First-principles data

HSEsol run on PtNiAl2, film, in (110) orientation,, around 8 angstroms thick, outermost aluminum swapped out for iron (remark: doubtful: the cells may be in different spin or electronic states, so their differences needn't come from the stated change) finished: N(E) within ~0.2 eV of E_F = 0.236 states/eV per atom, electron spin polarization in an energy window around E_F = 20.00 %